Computed values

When Mg<sub>6</sub>WTeO<sub>12</sub> in R-3 is calculated with HSE06@PBE, the calculated smallest direct gap is 5.366 eV.
When SnSi<sub>2</sub>O<sub>6</sub> in C222 is calculated with DFT (PBEsol), the calculated band gap is 3.30 eV.
We ran DFT (PBEsol) on RuRh in R-3m and found that its mean Fermi velocity is 6.087 10⁵ m/s.
When GeSnO2 in P4/nmm is calculated with hybrid DFT (HSE06), the calculated band gap is 0.93 eV.